Task: estimate the r2SCAN molecular dynamics result for the recoil ejection of SH from the surface of Ge(100)-(2×1), with one SH and one H on each dimer, and every SH on the same side of the row (kick along the outward normal to the group SH as a whole, which has 1 S-Ge bond to the surface and whose S lies 0.23 Å below the highest atom, 1.28 nm² cell at 0 K, one trajectory after a recoil of 3.325 eV).
Answer: peak force opposing SH ejection 1.94 eV/Å, SH height relative to its initial position at maximum force 0.630 Å, polar emission angle of SH on clearing the surface 21 degrees, in-plane centre-of-mass kinetic energy of the SH group as it comes free 0.04 eV, kinetic energy of the SH group about its centre of mass as it comes free 0.00 eV and instantaneous kinetic energy of the substrate atoms as the SH breaks clear 0.12 eV